Computed values

When an O atom (of a hydroxyl; neighbours In at 2.23 Å (which has 6 O), In at 2.24 Å (6 O), Zn at 2.34 Å (6 O); H at 0.974 Å; 0.97 Å from the defect) at interstitial H (charge +1; as a hydroxyl; nearest metals In at 2.4 Å, Zn at 2.5 Å, Zn at 2.6 Å, In at 2.6 Å and In at 2.6 Å) in amorphous indium gallium zinc oxide with an atomic ratio of In:Ga:Zn = 3:1:1 (1 eV broadening, energy scale calibrated to ZnO's measured peak) is calculated with r2SCAN with half a core hole (remark: not checked against measurements; a learned potential made the glass), the peak absorption cross section at the oxygen K edge (1st peak out of 2) is 1.00 Mb and the absolute height of the 2nd of 2 peaks in the oxygen K-edge absorption spectrum is 1.44 Mb.
When Be impurity in trigonal Nb<sub>2</sub>N (P-31m) (rich limits set by the pure elements or spontaneous vacancies, ignoring other compounds) is calculated with optB86b-vdW on r2SCAN geometries (remark: the same calculation in r2SCAN missed its lab check), the equilibrium activation energy Q for diffusion via Nb vacancies in the Nb-rich limit, measured from its lowest-energy site is 6.67 eV and the N-rich equilibrium activation enthalpy of diffusion via V_Nb, with its most stable site as the zero of energy is 3.73 eV.
When B-doped rutile TiO<sub>2</sub> with 1 B replacing Ti and 1 interstitial H per 16 formula units (lowest arrangement found, stress-free, space group P1, the ideal rutile cell's axes a ≤ b) is calculated with r2SCAN+rVV10 (remark: not checked against measurements; the rutile cell can't hold a distortion that may lower it; the cell is polar, so this may be a frozen ferroelectric's response; undoped rutile TiO2 comes out much too soft; includes local shifts around the defects), the formal-charge ionic polarization is 19.8 μC/cm2.
When Mg on Ga's site next to interstitial H in zinc-blende GaAs (F-43m) (in its lowest form at each charge) is calculated with HSE06 (remark: the pair may not be bound; a charge isn't stable at this strain), the variation in defect formation energy with Fermi level at the top of the valence band, charge state -2, isotropic volume change of +1.5% is -73 meV, the formation energy relative to the unstrained crystal at +2% biaxial strain in the (001) plane, most stable orientation, defect charge -2, Fermi energy at the valence band edge is -405 meV and the formation enthalpy change of the defect in charge state -2 with uniaxial loading along [110] to +1% strain, preferred orientation, Fermi energy at the valence-band edge is -110 meV.
When a Cl atom (bonded to Si, and to Ti of the surface; one of 2 alike) of intact adsorbed SiMe2Cl2 on clean TiN(100) (coverage 0.86 per nm²) is calculated with r2SCAN ΔSCF on r2SCAN+rVV10 geometries (remark: its lab check passed, but had no case like this; partly dissociated, with a bond stretched by over 18%; at best metastable, as a reacted form is lower), the Cl 2p3/2 binding energy (referenced to the Fermi level, calibrated to one measured line) is 199.32 eV.
We ran r2SCAN on r2SCAN+rVV10 geometries on a freestanding ZrO<sub>2</sub> membrane with (101) faces and 6 cation layers, derived from the tetragonal P42/nmc polymorph (indexed on a 3.6 × 3.6 × 5.2 Å cell, with 2 H2O taken up on each face, doped with 1 La for Zr and 1 interstitial H per 45 Å² cell, dopants in the middle layers) (remark: not checked against measurements) and found that its solution energy relative to hexagonal La<sub>2</sub>O<sub>3</sub>, H<sub>2</sub>O and monoclinic ZrO<sub>2</sub> is 0.082 eV per La.
We ran r2SCAN on r2SCAN+rVV10 geometries on an unsupported (-101) nanosheet comprising 8 cationic layers of m-HfO<sub>2</sub> (P21/c) (with 3 NH3 taken up on each face per 35 Å² cell) (remark: not checked against measurements; some molecules are loosely bound and turn easily; sensitive to the arrangement of H) and found that its absolute electrostatic potential energy difference between the vacuum regions on either side of the slab is 0.01 eV.
We ran HSE06 on r2SCAN geometries on a Zn atom (bonded to 4 O at 1.98 to 2.05 Å) in amorphous indium gallium zinc oxide with an atomic ratio of In:Ga:Zn = 5:1:6 (defect-free, quenched sample 7) (remark: such values missed their lab check; a learned potential made the glass; the sign means little, as η is near 1) and found that its ⁶⁷Zn NQCC (C_Q) is 14.0 MHz.
We ran HISS on a Si dangling bond (backed by two Si and one Ge, a model of the Pb1 centre) near the interface of SiO<sub>2</sub> on Si<sub>0.75</sub>Ge<sub>0.25</sub>(001) coherently strained to Si (1.0 Å into the Si0.75Ge0.25 from interface 1, total charge 0, reaction: Si• + NH3 → Si-NH2 + H) (remark: one path at one site in one model; the bonds that change differ from those named; the released atom ends up bonded, not free; not checked against measurements) and found that its E<sub>a</sub> (forward) is 1.89 eV.
When vacancy-assisted Ta migration in tetragonal Ru<sub>2</sub>Al<sub>3</sub> (I4/mmm) (on Al's site, paired with a vacancy of Al) is calculated with RPBE on r2SCAN geometries (remark: the same calculation in r2SCAN missed its lab check; a lower, disordered structure isn't counted), the Q at fixed vacancy concentration is 1.28 eV.
When the band of the symmetric Hf-N stretch of NH2 bonded to Hf (one mode per cell) at the reacting site after the step N-Hf(NH2)(NEtMe)2* + NH3 → N-Hf(NH2)2(NEtMe)* + HNEtMe (earlier: Hf(NEtMe)4 binds at N-H and loses NEtMe as HNEtMe, then NH3 replaces the grafted group's NEtMe with NH2, releasing HNEtMe) on (0001) surface of β-Si<sub>3</sub>N<sub>4</sub> bearing 6.0 NH<sub>2</sub> and 6.0 NH per square nanometer (1.5 nm² cell) is calculated with r2SCAN+rVV10 (remark: not checked against measurements; the product may have lower forms; less sure, as it couples to atoms that were held), the IR intensity per cell with the field normal to the surface is 42 km/mol.
When F bound to the Ta vacancy in tetragonal Ta<sub>4</sub>N<sub>5</sub> (I4/m) (F next to 2 Ta and 3 N, including the vacancy's formation, F taken from HF with release of H2, removed Ta referred to the pure element) is calculated with RPBE on rescaled r2SCAN geometries (remark: not checked against measurements), the solution energy without ZPE correction is 4.24 eV and the solution energy with zero-point vibrational energy (ZPVE) evaluated at the r2SCAN level is 4.21 eV.
We ran PBEsol on rescaled r2SCAN geometries on a free-standing 2.27 nm thick (110) film of RuSi (Pm-3m) (11 atomic layers, 300 K, current along [001]) (remark: not checked against measurements) and found that its ballistic-limit G/W (chemical potential shift Δμ = -0.2 eV) is 18.6 G₀/nm, its ballistic-limit G/W (chemical potential shift Δμ = -0.1 eV) is 18.6 G₀/nm, its ballistic-limit G/W (chemical potential shift Δμ = +0.1 eV) is 17.9 G₀/nm and its ballistic-limit G/W (chemical potential shift Δμ = +0.2 eV) is 17.1 G₀/nm.
When one Ar atom in WO<sub>3</sub> glass (at one cell's bottleneck, centred 2.92 Å from the nearest atom of the undisturbed glass, closest contact Ar to O 2.99 Å, at the transition state) is calculated with r2SCAN+rVV10 (remark: a learned potential made the glass; its cells are open ones, with large voids), the maximum guest harmonic frequency in the frozen-host approximation is 110 cm-1 and the 2nd highest guest harmonic frequency in the frozen-host approximation is 70 cm-1.
We ran transition-state theory on RPBE with r2SCAN+rVV10's prefactor on one adsorbed Mn atom on a (111)-oriented Pt substrate compressed by 3% along both in-plane directions (remark: not checked against measurements) and found that its rate constant k<sub>hop</sub>(25 °C) per path, easiest direction is 2e+10 s⁻¹ and its rate constant k<sub>hop</sub>(100 °C) per path, easiest direction is 5.4e+10 s⁻¹.
We ran r2SCAN on Cl diffusing interstitially in cubic WN (Pm-3m) (at rest Cl takes a site of N and pushes that atom out, at the highest saddle for diffusion in three dimensions, Cl next to 3 N and 2 W) and found that its shortest Cl-N interatomic distance is 1.83 Å, its shortest Cl-W interatomic distance is 2.36 Å and its Cl offset from the nearest ideal N position is 1.17 Å.
We ran r2SCAN on a Zn atom (bonded to 4 O; 1.83 Å from the defect) at an O vacancy (charge +2; the missing O was bonded to 1 In, 1 Ga and 1 Zn; nearest metals Zn at 1.8 Å, Ga at 2.0 Å, In at 2.6 Å, In at 3.3 Å and In at 3.4 Å) in amorphous indium gallium zinc oxide with an atomic ratio of In:Ga:Zn = 3:1:2 (remark: not checked against measurements; a learned potential made the glass; the structure isn't a minimum in HSE06; without the cell's charged background, about 0.2 eV higher per unit of positive charge; with the core hole its sign may differ) and found that its Zn 1s binding energy shift without final-state effects, relative to the Zn average in the defect-free film is -0.15 eV and its initial-state contribution to the Zn 1s binding energy shift, referenced to the same atom with no defect present is -0.04 eV.
When Al-site Cr (CrAl) in cubic AlAs (net spin 2 μB at charge +1 and 3 μB at charge 0) is calculated with HISS (remark: may be a broken-symmetry spin state; such values missed their lab check), the ΔE<sub>rel</sub> at q = +1, initial geometry q = 0 is 0.18 eV, the Huang–Rhys factor S for relaxation in charge state +1 from the geometry of charge state 0 is 11, the effective phonon energy at charge +1, +1/0 configuration coordinate is 16 meV, the ΔE<sub>rel</sub> at q = 0, initial geometry q = +1 is 0.19 eV, the Huang–Rhys factor S for relaxation in charge state 0 from the geometry of charge state +1 is 11 and the effective phonon energy at charge 0, +1/0 configuration coordinate is 16 meV.
When the aqueous cleavage of the Si-N bond of Si(NH2)2(OH)-NH2 (a cluster model of silicon nitride) by water (helped by NH3) (3 further explicit waters, etchant at 1 mol/L, an alternative to the lowest path found, associative path) is calculated with PBE0-D3(BJ)/SMD//B3LYP-D4 (remark: this method missed its lab check; ωB97M-V's Si-N barriers are far below those from measured etch rates), the Δ‡G at 25 °C (greatest increase from the reactants or any preceding local minimum) is 57.2 kJ/mol.
We ran HSE06 on Mg-site Cu (CuMg) in B1 MgO (charge +1, spin 1, about Oh symmetry, nucleus: Cu with 6 O at 2.03 Å, part of the defect and with the most spin) (remark: transition-metal guests' couplings missed their lab check; much of the isotropic part may be the PAW potential's error; the orbital term is left out, and may be large) and found that its copper-63 isotropic hyperfine parameter is -303 MHz.
When the aqueous cleavage of the Si-Si bond of SiH-Si at a corner of a ten-atom cage cut from silicon and capped with H, as on a (111) face (a cluster model of silicon) by water (helped by H3PO4) (3 further explicit waters, etchant at 1 mol/L, a second alternative to the lowest path found, direct path with no adduct) is calculated with ωB97M-V/C-PCM//B3LYP-D4 (remark: this method missed its lab check), the Δ‡G at 25 °C (greatest increase from the reactants or any preceding local minimum) is 182.6 kJ/mol.
We ran LAK on r2SCAN geometries on bulk AlSb (F-43m) in which 1.56% of the antimony sites are occupied by oxygen (impurity density 2.7×10²⁰ cm⁻³) (periodic array of neutral dopants, at the undoped r2SCAN+rVV10 lattice, site symmetry 3m, no spin-orbit coupling) (remark: not checked against measurements; one dopant per cell can't show mixed charge states) and found that its ratio of free-carrier concentration in the host bands to dopant concentration is 0.00.
We ran LAK on r2SCAN geometries on bulk AlAs (F-43m) in which 1.56% of the arsenic sites are occupied by sulfur (impurity density 3.4×10²⁰ cm⁻³) (periodic array of neutral dopants, at the undoped r2SCAN lattice, no spin-orbit coupling) (remark: not checked against measurements) and found that its E<sub>F</sub> − E<sub>C</sub> (rigid-band approximation, undoped host at the same electron concentration) is 0.198 eV and its density of states at E<sub>F</sub> with the host bands unperturbed and E<sub>F</sub> shifted to give the same electron concentration is 2.8e+21 per eV per cm³.
When an ordered alloy with zirconium at a site fraction x = 1/16 on the ruthenium sublattice of Ru (P6<sub>3</sub>/mmc) (neutral Ru15Zr cell of symmetry P-6m2) is calculated with RPBE, the mean lattice parameter ⟨a⟩ (host-cell basis) is 2.757 Å and the mean c lattice constant per host cell is 4.376 Å.